Computed values

Calculations on an Al atom (bonded to 5 O at 1.75 to 1.96 Å; 5.5 Å into the amorphous Al2O3 from the interface) in a stack of Al2O3-covered, gallium-terminated GaAs(001) with r2SCAN ΔSCF on HSE06 geometries (remark: atoms' shifts narrowly missed their lab check; one small model of the interface; the frozen core made Al's shifts 12% off in test molecules) yield an Al 2p core-level shift with respect to the mean binding energy in the a-Al2O3 interior of -0.48 eV.